When Mo2Nb3Ru (Cmmm) is calculated with DFT (r2SCAN), the density is 9.66 g/cm³, the energy above competing phases is 3 meV/atom, the cohesive energy is 6.38 eV/atom and the states at Fermi level is 0.57 per eV per atom.

We ran Boltzmann equation in r²SCAN+U+rVV10 on delafossite CuFeO2 (R-3m) and found that its share of the lattice thermal conductivity that is tunnelling between modes at 300 K by the Boltzmann equation in r2SCAN+U is 0.68 % and its mean width of the phonons, as a share of their frequency, in r2SCAN+U with dispersion forces at 300 K is 2.03 %.

When CuLaNiSn2 (P4/nmm) is calculated with DFT (r2SCAN), the shear modulus is 36 GPa and the Young's modulus is 96 GPa.

We ran DFT (PBEsol) on AlCo5Sc12 (Immm) and found that its volume is 18.4 Å³/atom.